Simulation summary

r2SCAN+D3(BJ) gives C8H7BrS2 [P-1, triclinic] an enthalpy of formation of 0.0 eV per atom.